Task: estimate the PBEsol+DMFT result for TiMo₂S₄Se₂ (P-3m1).
Answer: largest lasting magnetic moment of any d shell in the paramagnetic regime 0.145 μ_B, max. d-shell μ_inst 1.819 μ_B and quasiparticle mass renormalisation 1.115

Q: What does PBEsol+DMFT give for delta-Ni₂Al₃?
A: The largest lasting magnetic moment of any d shell in the paramagnetic regime is 0.027 μ_B, the max. d-shell μ_inst is 0.939 μ_B and the quasiparticle mass renormalisation is 1.099.

Q: What does PBEsol+DMFT give for TiSn2Se6 (C2/m) (-3% biaxial strain in the (001) plane)?
A: The largest lasting magnetic moment of any d shell in the paramagnetic regime is 0.067 μ_B, the max. d-shell μ_inst is 1.443 μ_B and the quasiparticle mass renormalisation is 1.033.

Q: What does PBEsol+DMFT give for LaFeGe₃ (I4mm) (under biaxial strain of -2.25% in the (001) plane)?
A: The largest lasting magnetic moment of any d shell in the paramagnetic regime is 0.210 μ_B, the max. d-shell μ_inst is 1.701 μ_B and the quasiparticle mass renormalisation is 1.246.

Task: estimate the PBEsol+DMFT result for TiNb2N3 (Cm).
Answer: largest lasting magnetic moment of any d shell in the paramagnetic regime 0.151 μ_B, max. d-shell μ_inst 1.573 μ_B and quasiparticle mass renormalisation 1.165

Q: What does PBEsol+DMFT give for Ba₂Rh₂Zn (R-3m) (under biaxial strain of -1.6% in the (0001) plane)?
A: The largest lasting magnetic moment of any d shell in the paramagnetic regime is 0.072 μ_B, the max. d-shell μ_inst is 1.055 μ_B and the quasiparticle mass renormalisation is 1.084.

Q: What does PBEsol+DMFT give for Sr₈CoIrAu₂ (I4/mmm)?
A: The largest lasting magnetic moment of any d shell in the paramagnetic regime is 0.816 μ_B, the max. d-shell μ_inst is 1.265 μ_B and the quasiparticle mass renormalisation is 1.740.

Task: estimate the PBEsol+DMFT result for VPt₅ (Cmmm).
Answer: largest lasting magnetic moment of any d shell in the paramagnetic regime 0.765 μ_B, max. d-shell μ_inst 2.001 μ_B and quasiparticle mass renormalisation 1.304

Task: estimate the PBEsol+DMFT result for Ta₃Rh (Pm-3n).
Answer: largest lasting magnetic moment of any d shell in the paramagnetic regime 0.033 μ_B, max. d-shell μ_inst 1.295 μ_B and quasiparticle mass renormalisation 1.024

Task: estimate the PBEsol+DMFT result for FePt₂Rh (I-4m2) (at a pressure of 4 GPa).
Answer: largest lasting magnetic moment of any d shell in the paramagnetic regime 2.687 μ_B and max. d-shell μ_inst 2.893 μ_B

Task: estimate the PBEsol+DMFT result for Ca₃Mn₂O₅ (Immm).
Answer: largest lasting magnetic moment of any d shell in the paramagnetic regime 4.220 μ_B and max. d-shell μ_inst 4.317 μ_B

Q: What does PBEsol+DMFT give for Ni₇Ge (Fm-3m) (under biaxial strain of +1.2% in the (001) plane)?
A: The largest lasting magnetic moment of any d shell in the paramagnetic regime is 0.290 μ_B, the max. d-shell μ_inst is 1.046 μ_B and the quasiparticle mass renormalisation is 1.981.